Simulation summary

Q: What does HSE06+SOC give for InAs0.4375P0.5625/In0.1875Al0.8125As on InP(110)?
A: The CBO (In₀.₁₈₇₅Al₀.₈₁₂₅As relative to InAs₀.₄₃₇₅P₀.₅₆₂₅) is 0.673 eV, the VBO (InAs₀.₄₃₇₅P₀.₅₆₂₅ relative to In₀.₁₈₇₅Al₀.₈₁₂₅As) is 0.192 eV, the calculated energy gap of InAs₀.₄₃₇₅P₀.₅₆₂₅ is 0.919 eV and the calculated energy gap of In₀.₁₈₇₅Al₀.₈₁₂₅As is 1.784 eV.

Q: What does HSE06+SOC give for the GaAs/In₀.₇₅Ga₀.₂₅P₀.₈₇₅Sb₀.₁₂₅ heterojunction on a (001) GaAs substrate?
A: The CBO (In₀.₇₅Ga₀.₂₅P₀.₈₇₅Sb₀.₁₂₅ relative to GaAs) is -0.088 eV, the VBO (GaAs relative to In₀.₇₅Ga₀.₂₅P₀.₈₇₅Sb₀.₁₂₅) is -0.047 eV, the calculated energy gap of GaAs is 1.304 eV and the calculated energy gap of In₀.₇₅Ga₀.₂₅P₀.₈₇₅Sb₀.₁₂₅ is 1.170 eV.

Task: estimate the a dielectric-dependent hybrid+SOC result for the β-Al₁.₂₅In₀.₅Ga₀.₂₅O₃/β-Al₁.₅In₀.₅O₃ heterojunction on a (001) β-Al₀.₅Ga₁.₅O₃ substrate.
Answer: CBO (β-Al₁.₅In₀.₅O₃ relative to β-Al₁.₂₅In₀.₅Ga₀.₂₅O₃) 0.372 eV, calculated energy gap of β-Al₁.₂₅In₀.₅Ga₀.₂₅O₃ 5.603 eV and calculated energy gap of β-Al₁.₅In₀.₅O₃ 6.140 eV

Q: What does HSE06+SOC give for the AlSb/In₀.₈₇₅Ga₀.₁₂₅As₀.₅₆₂₅Sb₀.₄₃₇₅ heterojunction on a (001) In₀.₅Al₀.₅Sb substrate (remark: a layer has next to no gap)?
A: The CBO (In₀.₈₇₅Ga₀.₁₂₅As₀.₅₆₂₅Sb₀.₄₃₇₅ relative to AlSb) is -1.116 eV, the VBO (AlSb relative to In₀.₈₇₅Ga₀.₁₂₅As₀.₅₆₂₅Sb₀.₄₃₇₅) is -0.158 eV, the calculated energy gap of AlSb is 1.183 eV and the calculated energy gap of In₀.₈₇₅Ga₀.₁₂₅As₀.₅₆₂₅Sb₀.₄₃₇₅ is -0.090 eV.

Q: What does HSE06+SOC give for the Hg₀.₃₇₅Cd₀.₆₂₅Te/Cd₀.₇₅Mg₀.₂₅Te heterojunction on a (001) CdTe substrate?
A: The CBO (Cd₀.₇₅Mg₀.₂₅Te relative to Hg₀.₃₇₅Cd₀.₆₂₅Te) is 0.695 eV, the VBO (Hg₀.₃₇₅Cd₀.₆₂₅Te relative to Cd₀.₇₅Mg₀.₂₅Te) is 0.345 eV, the calculated energy gap of Hg₀.₃₇₅Cd₀.₆₂₅Te is 0.603 eV and the calculated energy gap of Cd₀.₇₅Mg₀.₂₅Te is 1.643 eV.

Task: estimate the a dielectric-dependent hybrid+SOC result for the β-AlGaO₃/β-Ga₂O₃ heterojunction on a (001) β-AlGaO₃ substrate.
Answer: CBO (β-Ga₂O₃ relative to β-AlGaO₃) -0.994 eV, calculated energy gap of β-AlGaO₃ 6.349 eV and calculated energy gap of β-Ga₂O₃ 5.256 eV

Q: What does HSE06+SOC give for the In₀.₂₅Ga₀.₇₅P/GaAs₀.₃₇₅P₀.₆₂₅ heterojunction on a (001) GaAs₀.₁₂₅P₀.₈₇₅ substrate?
A: The CBO (GaAs₀.₃₇₅P₀.₆₂₅ relative to In₀.₂₅Ga₀.₇₅P) is 0.045 eV, the VBO (In₀.₂₅Ga₀.₇₅P relative to GaAs₀.₃₇₅P₀.₆₂₅) is -0.173 eV, the calculated energy gap of In₀.₂₅Ga₀.₇₅P is 2.076 eV and the calculated energy gap of GaAs₀.₃₇₅P₀.₆₂₅ is 1.947 eV.

Q: What does HSE06+SOC give for the ZnS₀.₅Te₀.₅/MgS heterojunction on a (110) GaAs substrate?
A: The CBO (MgS relative to ZnS₀.₅Te₀.₅) is 0.233 eV, the VBO (ZnS₀.₅Te₀.₅ relative to MgS) is 2.100 eV, the calculated energy gap of ZnS₀.₅Te₀.₅ is 2.199 eV and the calculated energy gap of MgS is 4.532 eV.